fourfold vacancy beside Mg in polar HfO2 at Δμ(O) = −3 eV | hybrid DFT (HSE06) | thermodynamic trap depth for the first electron: 1.93 eV | optical ionisation energy of the first captured electron: 3.24 eV | correlation energy U of the defect center: 0.277 eV